Simulation summary

At the DFT-PBE level, Ce2O2Te (cerium oxytelluride) [I4/mmm, tetragonal] shows a spin polarisation near the Fermi level of 99.78 % and a largest spin moment on one atom of 0.871 μB. At the DFT (LDA) level, a (110)-oriented surface of Mn-Co-Ni compound MnCoNi2 [Pmmm, orthorhombic] (7.9 Å thick film) (remark: not the ground state) shows a spin polarisation near the Fermi level of -11.73 %. At the rVV10 level, a neutral vacancy on the selenium sublattice (site 4 of 4) in MnSb2Se4 [P-1, triclinic] (28-atom simulation cell) (remark: not the ground state; doubtful) shows a spin polarisation near the Fermi level of 1.64 %. According to DFT (LDA), a neutral Te interstitial in Cr2Te3 [R-3] (30-atom cell) has a spin polarisation near the Fermi level of 7.14 % and a largest spin moment on one atom of 2.555 μB.